Computed values

trigonal Ta₂HfMoP₄ (P3m1, #156), fixed Ta₂NbMoP₄ cell by DFT-LDA -> density of states within about 0.2 eV of the Fermi level 0.276 states/eV per atom
rhombohedral B₂Al₃N₃P₂ (R3m, #160) by DFT (r2SCAN) -> density of states within about 0.2 eV of the Fermi level 0.097 states/eV per atom
orthorhombic Mo₂MnVPt₄ (Cmmm, #65), fixed Ta₂MnVPt₄ cell by AM05 -> density of states within about 0.2 eV of the Fermi level 0.889 states/eV per atom, spin polarisation near the Fermi level 6.78 %, largest spin moment on one atom 3.093 μB
tetragonal BiCuOTe (P4/nmm, #129) by DFT-LDA -> density of states within about 0.2 eV of the Fermi level 0.098 states/eV per atom
Sc2CdGa (Fm-3m) by DFT-LDA -> density of states within about 0.2 eV of the Fermi level 0.808 states/eV per atom, mean Fermi velocity 2.561 10⁵ m/s
MnP-type WP (Pnma), +2% uniaxial strain along [100] by DFT (r2SCAN) -> density of states within about 0.2 eV of the Fermi level 0.386 states/eV per atom, energy relative to the unstrained cell 4.155 meV/atom, uniaxial stress, positive in tension 4.459 GPa
orthorhombic KSrPdAg (Amm2, #38) by HSE03 -> density of states within about 0.2 eV of the Fermi level 0.265 states/eV per atom, mean Fermi velocity 4.362 10⁵ m/s
tetragonal LaPdNiP₂ (I-4m2, #119) by DFT-LDA -> density of states within about 0.2 eV of the Fermi level 0.343 states/eV per atom
cubic NbTa₂Mo (F-43m, #216), fixed NbW₂Mo cell by DFT (PBEsol) -> density of states within about 0.2 eV of the Fermi level 0.972 states/eV per atom, Drude plasma energy (mean over directions) 9.035 eV, resistivity times mean free path, ρλ (mean over directions) 4.715 10⁻¹⁶ Ω m²
hexagonal Cu₆InGa (P-6m2, #187) by r2SCAN+SOC -> density of states within about 0.2 eV of the Fermi level 0.298 states/eV per atom
tetragonal AlYSn₂ (I4/mmm, #139), fixed MgYSn₂ cell by MS-PBEl -> density of states within about 0.2 eV of the Fermi level 0.440 states/eV per atom, mean Fermi velocity 7.829 10⁵ m/s
tetragonal MgMo₂Rh₃ (P4/mmm, #123) by DFT (r2SCAN) -> density of states within about 0.2 eV of the Fermi level 0.626 states/eV per atom, Drude plasma energy (mean over directions) 6.266 eV, Drude plasma energy (in the basal plane) 6.623 eV, Drude plasma energy (along c) 5.482 eV, resistivity times mean free path, ρλ (mean over directions) 7.862 10⁻¹⁶ Ω m², resistivity times mean free path, ρλ (in the basal plane) 7.191 10⁻¹⁶ Ω m²